Computed values

| Crystal | Case | Theory | Remark | Result |
|---|---|---|---|---|
| an adlayer of atomic F on Si-terminated NiSi2(111) | 1.15 nm² cell | RPBE//rev-vdW-DF2 | not checked against measurements; the surface itself rearranges; at best metastable in rev-vdW-DF2; may be far too high, as forms that rebuild the surface were set aside | average formation energy per adsorbate at a coverage of 15.6 nm⁻², relative to gas-phase F₂ -3.50 eV |
| oxidative attack of aqueous HO₂⁻ on the Ge–Si bond of the GeH₂(OH)–SiH₃ cluster model of SiGe | with 3 extra water molecules treated explicitly, 1 mol L⁻¹ etchant, oxidation via a multistep mechanism | r2SCAN-D4/SMD//B3LYP-D4 | this method missed its lab check; ωB97M-V's barriers for Ge and SiGe are far above those from measured etch rates | Gibbs free energy of activation ΔG‡ at 25 °C for the greatest climb from the reactants or any previously reached minimum 20.2 kJ mol⁻¹; decadic logarithm of the Eyring–Polanyi rate per bond in s⁻¹ at 25 °C with etchant at 1 mol dm⁻³ 9.3 |